- Hf7IrO16 in P1: r2SCAN density 10.47 g/cm³, energy above competing phases 91 meV/atom, cohesive energy 7.40 eV/atom